At the transition-state theory on HSE06-D3(BJ)//r2SCAN+rVV10 level, RuO4 adsorbed on a full inhibitor layer of butyl(dimethylamino)dimethylsilane (bound by SiMe2(nBu)(NMe2) + H* → SiC6H15* + C2H7N; 0.7 per nm²) on model SiOCH: methylated a-SiO2, 2.8 Si-CH3 nm⁻², 1.4 OH nm⁻² (1.45 nm² supercell) (remark: not checked against measurements; one patch of a glass that a learned potential made; the slab may have a lower form; with estimated vibrations) shows an Arrhenius E_a for molecular desorption at 250 °C of 0.40 eV, a lg(k_des/s⁻¹), molecular desorption, T = 150 °C of 10.6, a lg(k_des/s⁻¹), molecular desorption, T = 250 °C of 11.5 and a lg(k_des/s⁻¹), molecular desorption, T = 350 °C of 12.1.